First-principles data

Task: estimate the r2SCAN+rVV10 result for the etch step PF3(g) → F (on 1 Al) + PF2 (on 1 Al and 1 O) (PF3 breaking its P-F bond) on clean (0001) face of α-phase Al2O3 (lateral cell size: 1.37 nm²) (remark: charges from the smooth valence density).
Answer: Bader charge of the reacting O atom at the transition state -1.54 e, Bader charge of the reacting Al atom at the transition state 2.48 e, Bader charge of the reacting P atom at the transition state 2.21 e and Bader charge of the reacting F atom at the transition state -0.80 e

Q: What does r2SCAN+rVV10 give for the ligand transfer O* + NbF5 → O-NbF4* + F*, which hands F to a top Si atom (originally bonded to 4 O) on amorphous SiO2 bearing 1.4 free OH groups per nm² (in-plane supercell area: 1.45 nm2) (remark: one patch of a glass that a learned potential made; the site is in a strained three-membered ring; the surface is metastable, as it has a lower form)?
A: The Bader charge of the reacting O atom at the transition state is -1.55 e, the Bader charge of the reacting Si atom at the transition state is 3.33 e, the Bader charge of the reacting Nb atom at the transition state is 3.04 e and the Bader charge of the reacting F atom at the transition state is -0.84 e.

Task: estimate the r2SCAN+rVV10 result for the etch step *HfCl3 + HF(g) → *HfCl3-F + H (on 1 O) (HF splitting its H-F bond) on chlorinated m-HfO2(-111), terminal Cl 2.3 nm⁻², bridging Cl 6.9 nm⁻² (in-plane supercell area: 1.31 nm2) (remark: includes the strain of a crowded layer).
Answer: Bader charge of the reacting O atom at the transition state -1.35 e, Bader charge of the reacting Hf atom at the transition state 2.67 e, Bader charge of the reacting F atom at the transition state -0.73 e and Bader charge of the reacting H atom at the transition state 0.67 e